Calculated properties

gaseous IrF3Cl (name: chlorotrifluoroiridium) was studied in binary-encounter-Bethe (BEB) theory on G0W0 levels//ωB97X-D3(BJ) (remark: not checked against measurements), where its total electron-impact ionization cross section at 12 eV equals 0.00275 Å², its total electron-impact ionization cross section at 15 eV equals 0.576 Å², its total electron-impact ionization cross section at 20 eV equals 2.67 Å², its total electron-impact ionization cross section at 30 eV equals 6.31 Å², its total electron-impact ionization cross section at 50 eV equals 9.88 Å² and its total electron-impact ionization cross section at 70 eV equals 11.1 Å².
Within binary-encounter-Bethe (BEB) theory on G0W0 levels//ωB97X-D3(BJ), gaseous TaH2Cl3 (name: trichlorodihydridotantalum) (remark: not checked against measurements) is found to have a total electron-impact ionization cross section at 12 eV of 0.140 Å², a total electron-impact ionization cross section at 15 eV of 2.03 Å², a total electron-impact ionization cross section at 20 eV of 6.13 Å², a total electron-impact ionization cross section at 30 eV of 11.2 Å², a total electron-impact ionization cross section at 50 eV of 14.9 Å² and a total electron-impact ionization cross section at 70 eV of 15.5 Å².
Within binary-encounter-Bethe (BEB) theory on G0W0 levels//ωB97X-D3(BJ), gaseous TaF4(NHMe) (name: tetrafluoro(methylamido)tantalum) (remark: not checked against measurements) is found to have a total electron-impact ionization cross section at 12 eV of 0.123 Å², a total electron-impact ionization cross section at 15 eV of 0.506 Å², a total electron-impact ionization cross section at 20 eV of 2.84 Å², a total electron-impact ionization cross section at 30 eV of 7.11 Å², a total electron-impact ionization cross section at 50 eV of 11.4 Å² and a total electron-impact ionization cross section at 70 eV of 13.1 Å².
Within binary-encounter-Bethe (BEB) theory on Hartree-Fock orbitals with an ωB97M-V threshold, gaseous CuF(OH) (name: fluoro(hydroxo)copper) (remark: not checked against measurements) is found to have a total electron-impact ionization cross section at 12 eV of 0.0273 Å².
gaseous ScCl2I (name: dichloroiodoscandium) was studied in binary-encounter-Bethe (BEB) theory on G0W0 levels//ωB97X-D3(BJ) (remark: not checked against measurements), where its total electron-impact ionization cross section at 12 eV equals 0.739 Å², its total electron-impact ionization cross section at 15 eV equals 3.49 Å², its total electron-impact ionization cross section at 20 eV equals 7.53 Å², its total electron-impact ionization cross section at 30 eV equals 12.3 Å², its total electron-impact ionization cross section at 50 eV equals 15.4 Å² and its total electron-impact ionization cross section at 70 eV equals 15.6 Å².
Within binary-encounter-Bethe (BEB) theory on G0W0 levels//ωB97X-D3(BJ), gaseous GaMe2(OCH2CF3) (name: dimethyl(2,2,2-trifluoroethoxo)gallium) (remark: not checked against measurements) is found to have a total electron-impact ionization cross section at 12 eV of 0.328 Å², a total electron-impact ionization cross section at 15 eV of 1.36 Å², a total electron-impact ionization cross section at 20 eV of 4.67 Å², a total electron-impact ionization cross section at 30 eV of 10.3 Å², a total electron-impact ionization cross section at 50 eV of 15.9 Å² and a total electron-impact ionization cross section at 70 eV of 17.8 Å².
gaseous CrOBr3 (name: tribromooxochromium) was studied in binary-encounter-Bethe (BEB) theory on G0W0 levels//ωB97X-D3(BJ) (remark: not checked against measurements), where its total electron-impact ionization cross section at 12 eV equals 0.563 Å², its total electron-impact ionization cross section at 15 eV equals 3.10 Å², its total electron-impact ionization cross section at 20 eV equals 7.27 Å², its total electron-impact ionization cross section at 30 eV equals 12.4 Å², its total electron-impact ionization cross section at 50 eV equals 16.3 Å² and its total electron-impact ionization cross section at 70 eV equals 16.9 Å².
gaseous SnCl3(OMe) (name: trichloro(methoxo)tin) was studied in binary-encounter-Bethe (BEB) theory on G0W0 levels//ωB97X-D3(BJ) (remark: not checked against measurements), where its total electron-impact ionization cross section at 12 eV equals 0.0636 Å², its total electron-impact ionization cross section at 15 eV equals 1.94 Å², its total electron-impact ionization cross section at 20 eV equals 6.18 Å², its total electron-impact ionization cross section at 30 eV equals 12.1 Å², its total electron-impact ionization cross section at 50 eV equals 16.8 Å² and its total electron-impact ionization cross section at 70 eV equals 17.7 Å².
gaseous RhCl2 (name: rhodium dichloride) was studied in binary-encounter-Bethe (BEB) theory on G0W0 levels//ωB97X-D3(BJ) (remark: not checked against measurements), where its total electron-impact ionization cross section at 12 eV equals 0.297 Å², its total electron-impact ionization cross section at 15 eV equals 2.09 Å², its total electron-impact ionization cross section at 20 eV equals 5.13 Å², its total electron-impact ionization cross section at 30 eV equals 8.95 Å², its total electron-impact ionization cross section at 50 eV equals 11.9 Å² and its total electron-impact ionization cross section at 70 eV equals 12.5 Å².
Within binary-encounter-Bethe (BEB) theory on G0W0 levels//ωB97X-D3(BJ), gaseous CrO2(OEt)2 (name: diethoxodioxochromium) (remark: not checked against measurements) is found to have a total electron-impact ionization cross section at 12 eV of 0.237 Å², a total electron-impact ionization cross section at 15 eV of 1.77 Å², a total electron-impact ionization cross section at 20 eV of 6.02 Å², a total electron-impact ionization cross section at 30 eV of 12.6 Å², a total electron-impact ionization cross section at 50 eV of 18.9 Å² and a total electron-impact ionization cross section at 70 eV of 20.8 Å².
Within binary-encounter-Bethe (BEB) theory on G0W0 levels//ωB97X-D3(BJ), gaseous GaMe2(OAc) (name: (acetato)dimethylgallium) (remark: not checked against measurements) is found to have a total electron-impact ionization cross section at 12 eV of 0.377 Å², a total electron-impact ionization cross section at 15 eV of 1.72 Å², a total electron-impact ionization cross section at 20 eV of 5.38 Å², a total electron-impact ionization cross section at 30 eV of 10.9 Å², a total electron-impact ionization cross section at 50 eV of 15.7 Å² and a total electron-impact ionization cross section at 70 eV of 17.0 Å².
gaseous AlH3(thf) (name: trihydrido(tetrahydrofuran)aluminium) was studied in binary-encounter-Bethe (BEB) theory on G0W0 levels//ωB97X-D3(BJ) (remark: not checked against measurements), where its total electron-impact ionization cross section at 12 eV equals 0.750 Å², its total electron-impact ionization cross section at 15 eV equals 2.55 Å², its total electron-impact ionization cross section at 20 eV equals 6.21 Å², its total electron-impact ionization cross section at 30 eV equals 11.5 Å², its total electron-impact ionization cross section at 50 eV equals 15.6 Å² and its total electron-impact ionization cross section at 70 eV equals 16.4 Å².
Within binary-encounter-Bethe (BEB) theory on G0W0 levels//ωB97X-D3(BJ), gaseous TaCl4(NMe2) (name: tetrachloro(dimethylamido)tantalum) (remark: not checked against measurements) is found to have a total electron-impact ionization cross section at 12 eV of 0.653 Å², a total electron-impact ionization cross section at 15 eV of 3.90 Å², a total electron-impact ionization cross section at 20 eV of 10.3 Å², a total electron-impact ionization cross section at 30 eV of 18.8 Å², a total electron-impact ionization cross section at 50 eV of 25.4 Å² and a total electron-impact ionization cross section at 70 eV of 26.5 Å².
gaseous triazole (name: 1,2,4-triazole) was studied in binary-encounter-Bethe (BEB) theory on G0W0 levels//ωB97X-D3(BJ) (remark: not checked against measurements), where its total electron-impact ionization cross section at 12 eV equals 0.339 Å², its total electron-impact ionization cross section at 15 eV equals 1.30 Å², its total electron-impact ionization cross section at 20 eV equals 3.17 Å², its total electron-impact ionization cross section at 30 eV equals 6.23 Å², its total electron-impact ionization cross section at 50 eV equals 9.07 Å² and its total electron-impact ionization cross section at 70 eV equals 9.87 Å².
gaseous BMe2(OSiH3) (name: dimethyl(siloxy)borane) was studied in binary-encounter-Bethe (BEB) theory on G0W0 levels//ωB97X-D3(BJ) (remark: not checked against measurements), where its total electron-impact ionization cross section at 12 eV equals 0.118 Å², its total electron-impact ionization cross section at 15 eV equals 1.30 Å², its total electron-impact ionization cross section at 20 eV equals 4.61 Å², its total electron-impact ionization cross section at 30 eV equals 9.36 Å², its total electron-impact ionization cross section at 50 eV equals 13.1 Å² and its total electron-impact ionization cross section at 70 eV equals 13.9 Å².
gaseous Hmmp (name: 1-methoxy-2-methyl-2-propanol) was studied in binary-encounter-Bethe (BEB) theory on G0W0 levels//ωB97X-D3(BJ) (remark: not checked against measurements), where its total electron-impact ionization cross section at 12 eV equals 0.290 Å², its total electron-impact ionization cross section at 15 eV equals 1.65 Å², its total electron-impact ionization cross section at 20 eV equals 5.34 Å², its total electron-impact ionization cross section at 30 eV equals 11.2 Å², its total electron-impact ionization cross section at 50 eV equals 16.4 Å² and its total electron-impact ionization cross section at 70 eV equals 17.7 Å².
gaseous Nb(NtBu)H3 (name: (tert-butylimido)trihydridoniobium) was studied in binary-encounter-Bethe (BEB) theory on G0W0 levels//ωB97X-D3(BJ) (remark: not checked against measurements), where its total electron-impact ionization cross section at 12 eV equals 0.843 Å², its total electron-impact ionization cross section at 15 eV equals 3.41 Å², its total electron-impact ionization cross section at 20 eV equals 8.30 Å², its total electron-impact ionization cross section at 30 eV equals 14.7 Å², its total electron-impact ionization cross section at 50 eV equals 19.6 Å² and its total electron-impact ionization cross section at 70 eV equals 20.4 Å².
Within binary-encounter-Bethe (BEB) theory on G0W0 levels//ωB97X-D3(BJ), gaseous Si(CH2tBu)F3 (name: trifluoro(neopentyl)silane) (remark: not checked against measurements) is found to have a total electron-impact ionization cross section at 12 eV of 0.0301 Å², a total electron-impact ionization cross section at 15 eV of 1.14 Å², a total electron-impact ionization cross section at 20 eV of 4.82 Å², a total electron-impact ionization cross section at 30 eV of 11.3 Å², a total electron-impact ionization cross section at 50 eV of 17.2 Å² and a total electron-impact ionization cross section at 70 eV of 19.0 Å².
gaseous GeOBr2 (name: dibromooxogermanium) was studied in binary-encounter-Bethe (BEB) theory on Hartree-Fock orbitals with an ωB97M-V threshold (remark: not checked against measurements), where its total electron-impact ionization cross section at 12 eV equals 0.169 Å² and its total electron-impact ionization cross section at 15 eV equals 1.47 Å².
Within binary-encounter-Bethe (BEB) theory on G0W0 levels//ωB97X-D3(BJ), gaseous GaCl2(NH2) (name: amidodichlorogallium) (remark: not checked against measurements) is found to have a total electron-impact ionization cross section at 12 eV of 0.154 Å², a total electron-impact ionization cross section at 15 eV of 1.70 Å², a total electron-impact ionization cross section at 20 eV of 4.51 Å², a total electron-impact ionization cross section at 30 eV of 8.22 Å², a total electron-impact ionization cross section at 50 eV of 11.2 Å² and a total electron-impact ionization cross section at 70 eV of 11.8 Å².
gaseous IrCl3(OH) (name: trichloro(hydroxo)iridium) was studied in binary-encounter-Bethe (BEB) theory on Hartree-Fock orbitals with an ωB97M-V threshold (remark: not checked against measurements; its ionization threshold is unsure), where its total electron-impact ionization cross section at 12 eV equals 0.153 Å² and its total electron-impact ionization cross section at 15 eV equals 1.33 Å².
Within binary-encounter-Bethe (BEB) theory on G0W0 levels//ωB97X-D3(BJ), gaseous AsO(OH) (name: hydroxooxoarsenic) (remark: not checked against measurements) is found to have a total electron-impact ionization cross section at 12 eV of 0.0891 Å², a total electron-impact ionization cross section at 15 eV of 0.753 Å², a total electron-impact ionization cross section at 20 eV of 2.18 Å², a total electron-impact ionization cross section at 30 eV of 4.34 Å², a total electron-impact ionization cross section at 50 eV of 6.31 Å² and a total electron-impact ionization cross section at 70 eV of 6.88 Å².
gaseous CH3Cl (name: chloromethane) was studied in binary-encounter-Bethe (BEB) theory on G0W0 levels//ωB97X-D3(BJ) (remark: not checked against measurements), where its total electron-impact ionization cross section at 12 eV equals 0.122 Å², its total electron-impact ionization cross section at 15 eV equals 0.806 Å², its total electron-impact ionization cross section at 20 eV equals 2.35 Å², its total electron-impact ionization cross section at 30 eV equals 4.57 Å², its total electron-impact ionization cross section at 50 eV equals 6.34 Å² and its total electron-impact ionization cross section at 70 eV equals 6.65 Å².
gaseous ReO3(OMe) (name: methoxotrioxorhenium) was studied in binary-encounter-Bethe (BEB) theory on G0W0 levels//ωB97X-D3(BJ) (remark: not checked against measurements), where its total electron-impact ionization cross section at 12 eV equals 0.00771 Å², its total electron-impact ionization cross section at 15 eV equals 0.866 Å², its total electron-impact ionization cross section at 20 eV equals 3.41 Å², its total electron-impact ionization cross section at 30 eV equals 7.53 Å², its total electron-impact ionization cross section at 50 eV equals 11.6 Å² and its total electron-impact ionization cross section at 70 eV equals 12.9 Å².